{"compound": "LiBr(100) [Fm-3m] deposited on TiO2(112) [I4_1/amd]", "method": "r²SCAN+rVV10", "work of separation [J/m²]": 0.682, "shortest distance across [Å]": 1.92, "interface dipole [eV]": -0.609}